[LDA] Co3PtSi4 in R3: E_f = -0.64 eV atom⁻¹
[HSE06] Y2CuAg in Amm2: calculated bandgap = 0.00 eV
[WC] NbMo5W2 in P-4m2 (remark: doubtful: it includes the strain energy of another functional's geometry): enthalpy of mixing ΔH_mix from the Pm-3n end members Nb3W and Mo3W = -17.38 meV/atom
[HSE06] AlRh in I4_1/amd: calculated bandgap = 0.00 eV
[BEEF-vdW] boron nitride in Fmm2 (remark: doubtful: it relaxed to a cell whose proportions differ from the given one's by over 8%): lowest ω_opt(Γ) (< 0 if imaginary) = 764.3 1/cm
[HSE03] NaCl-type mercury selenide: calculated bandgap = 0.00 eV; vs experimental value: HgSe (F-43m): band gap = 0.0 eV (zero-gap material)
[SCAN+rVV10] TiSnPtS6 in R3, at 2 GPa: volume per atom = 19.7 A^3/atom
[r2SCAN] beryllium arsenide in P6_3/mmc: lowest ω_opt(Γ) (< 0 if imaginary) = -242.0 1/cm, orientationally averaged electronic relative permittivity ε_r,∞ = 9.860, long-wavelength index of refraction (isotropic average) = 3.140, linear birefringence (e-ray index minus o-ray index) = 0.250